clean monoclinic HfO2(-111) surface after O-to-S exchange at 3.1 sites per nm², reaction O(surface) + H2S(g) → S(surface) + H2O(g), 1.31 nm² slab cell
functional: r2SCAN+rVV10
remark: not checked against measurements
mean reaction energy between zero coverage and this coverage: -0.16 eV
average reaction energy from 1.5 per nm² to this coverage: 0.08 eV